rev-vdW-DF2 run on N2* on Mo(111) finished: minimum adsorbate–surface N–Mo distance = 2.15 angstrom, N–N bond distance in the adsorbate = 1.40 angstrom
HSE06-D3(BJ)//r2SCAN+rVV10 run on hydroxylated low-cristobalite SiO2(101) with 4.9 non-geminal silanols per nm², etch step (*O)3Si(OH) + HF(g) + H2O(g) → (*O)2SiF(OH) + *OH + H2O(g) (HF breaking the Si-O back bond, with H2O as the proton's relay), 1.63 nm² cell (remark: r2SCAN+rVV10 missed its lab check on barriers; a better way to the gas may need less) finished: overall barrier including desorption (largest rise from any state to a later one) = 1.34 eV
DFT-r2SCAN run on antimony-doped 4H-SiC (P6_3mc) with [Sb_Si] = 7.6×10²⁰ cm⁻³ (1.56% of that sublattice), periodic array of neutral dopants, site beside 4 C (hexagonal), at the undoped r2SCAN lattice, site symmetry 3m, no spin-orbit coupling (remark: the same calculation in HSE06 missed its lab check; another form is close in energy, and other methods may prefer it) finished: c-axis optical effective mass of the undoped host at the same electron density in the rigid-band approximation = 0.556 m0, m_opt,⊥c (undoped host, RBA, matched electron concentration) = 0.375 m0
HSE06 ΔSCF on r2SCAN geometries run on alpha-alumina, Si–Ge defect pair (SiAl–GeAl), charge 0, atom: Ge with 6 O at 2.04 to 2.37 Å, part of the defect (remark: such values missed their lab check) finished: ΔEB(Ge 2p) relative to Ge_Al (q = +1) = -2.41 eV
DFT-r2SCAN run on amorphous Ga2O3 (a-Ga2O3), O atom (bonded to 3 Ga; 3.33 Å from the defect) at interstitial H (charge -1; as a hydroxyl; nearest metals Ga at 2.4 Å, Ga at 2.7 Å, Ga at 3.6 Å, Ga at 3.7 Å and Ga at 3.7 Å) (remark: such values missed their lab check; a learned potential made the glass; metals trap two of the electrons, and in HSE06 such forms are almost never as stable as charge +1; the sign means little, as η is near 1) finished: NQCC C_Q for ¹⁷O = 4.53 MHz, EFG asymmetry parameter η = 0.92
r2SCAN+rVV10 run on clean (-111)-oriented slab of monoclinic HfO2, top Hf atom (originally bonded to 6 O) carrying 1 OiPr (the surface has 1 H on its O atoms), 1.31 nm² cell finished: atomic charge of Hf from Bader analysis = 2.74 e, net Bader charge of all ligands = -0.70 e, outward atomic displacement of Hf = 0.00 angstrom, shortest Hf–surface bond length = 2.04 angstrom, number of bonds still linking the Hf atom to the surface = 6
rev-vdW-DF2 run on TiI3 on (131)-oriented C54 TiSi2 with a mixed Si/Ti terminating layer (crystal axes chosen so that a < b < c) finished: adsorption zero-point energy difference, adsorbed minus free state = 0.03 eV, adsorbate net charge from Bader charge analysis = -0.30 e, adsorption-induced work function shift Δφ for a surface area of 1.11 nm² per adsorbate = 0.06 eV, highest unscaled harmonic adsorbate frequency ω_max = 260 cm⁻¹
r2SCAN+rVV10 run on layered perovskite Sr2TiO4 (Ruddlesden-Popper type) with Ca occupying 4 of the Sr sites in every 4 formula units, lowest arrangement found, stress-free, space group P-421m (remark: not checked against measurements) finished: average bond length at the Ca sites = 2.461 angstrom, minimum bond length around Ca = 2.236 angstrom, effective coordination number (ECoN) of Ca = 6.9, maximum displacement of calcium atoms from their ideal sites = 0.16 angstrom, average bond length at the Sr sites = 2.648 angstrom, minimum bond length around Sr = 2.468 angstrom
PBEsol (partly with r2SCAN force constants) + T-matrix and Boltzmann transport run on cassiterite (tin dioxide), P at the Sn position (PSn), charge +1, no free-carrier scattering, averaged over directions (remark: the same calculation in r2SCAN missed its lab check on dopants that give free carriers; the defect's scattering is probably a little low) finished: lattice thermal conductivity κL (300 K, 1e17 defects/cm³) = 38.4 W/(m K), lattice component of the thermal conductivity at 300 K with 1 × 10¹⁸ defects per cm³ = 38.2 W/(m K), phonon contribution to the thermal conductivity at 300 K with 1 × 10¹⁹ defects per cm³ = 37.1 W/(m K), κ_latt(300 K) at a defect concentration of 1×10²⁰ cm⁻³ = 29.6 W/(m K), κph (T = 300 K, n_def = 1 × 10²¹ cm⁻³) = 15.0 W/(m K)
r2SCAN+rVV10 run on bare Ru(0001) slab, reaction [C7H5O]* + HfCp(NMe2)3 → NMe2* + [C7H5O]Hf(C5H5)(NMe2)2* (HfCp(NMe2)3 = (cyclopentadienyl)tris(dimethylamido)hafnium) at a full inhibitor layer of benzaldehyde (bound by benzaldehyde → C7H5O* + ½ H2; 2.5 per nm²), 1.57 nm² cell (remark: not checked against measurements; a surface atom is drawn up, over an unknown barrier) finished: E(adsorbed products) − E(separated reactants) = 1.17 eV
LAK on r2SCAN geometries run on amorphous In-Ga-Zn-O (In:Ga:Zn = 2:1:1), In atom (bonded to 6 O at 2.11 to 2.21 Å), defect-free, quenched sample 5 (remark: such values missed their lab check, which had only other elements; a learned potential made the glass) finished: ¹¹⁵In C_Q = 111 MHz
HSE06 (partly with r2SCAN force constants) + T-matrix and Boltzmann transport run on rhombohedral indium gallium zinc oxide (R3m), Si at the In position (SiIn), ordered model, charge +1, no free-carrier scattering, 1e20 defects/cm³, averaged over directions (remark: the same calculation in r2SCAN missed its lab check on dopants that give free carriers; the real, disordered material conducts heat much less well) finished: phonon thermal conductivity at 300 K with the defect's mass mismatch but unchanged force constants = 23.7 W/(m K)
B2GP-PLYP-D3(BJ)//ωB97X-D3(BJ) run on cleavage of the SiH2(NiPr2)–H bond in gas-phase SiH3(NiPr2) (remark: not checked against measurements) finished: energy required to break the bond at T = 0 K = 3.68 eV
ωB97M-V//ωB97X-D3(BJ) run on cleavage of free H3PO4⁺ into PO(OH)2 and OH with the charge remaining on PO(OH)2, parent molecule: phosphoric acid (remark: not checked against measurements) finished: dissociation energy D_0 = 2.73 eV
r2SCAN+rVV10 run on single Ir adatom on Ir(111) at +3% biaxial strain (remark: the program warned about an electronic state) finished: shortest distance to an Ir atom at the most stable adsorption site = 2.39 angstrom, adatom height at the lowest-energy site, relative to the outermost atom of the clean surface = 1.50 angstrom, Bader charge in the ground-state adsorption site = -0.06 e, magnitude of the Hirshfeld atomic spin population N↑ − N↓ of the adatom at the minimum-energy site = 0.32 Bohr magnetons
harmonic transition-state theory on RPBE//rev-vdW-DF2 run on dissociation of adsorbed (CH3)3CNH2 into adsorbed CH3C(CH2)(CH3)NH2 and H on Rh(111) finished: log₁₀ of the forward rate constant kf (s⁻¹) at 200 °C = 4.0, log₁₀ of the forward rate constant kf (s⁻¹) at 300 °C = 5.5, log₁₀ of the forward rate constant kf (s⁻¹) at 400 °C = 6.5, common logarithm of the rate constant of the back reaction in s⁻¹ per site, at 300 °C and unit coverages = 7.6, log10 of the fraction of gas-phase collisions with the surface that lead to reaction at 300 °C = -9.4